Task: estimate the r2SCAN result for Sc₂N (#166).
Answer: r2SCAN resistivity of a square wire of width 8 nm at 300 K, including any spin-orbit correction 34.0 μΩ cm, Drude transport lifetime τ_tr at T = 300 K 12.2 fs, Ziman resistivity ρ_e-ph at T = 77 K (r²SCAN plus SOC correction, if any) 2.03 μΩ cm, unscreened plasma frequency ω_p from the r²SCAN functional 3.54 eV, relative increase in electron-phonon resistivity with temperature at 300 K in r²SCAN (spin-orbit correction included, if any) 0.439 % per K and resistivity anisotropy ρ_max/ρ_min (r2SCAN, with any spin-orbit correction) 3.95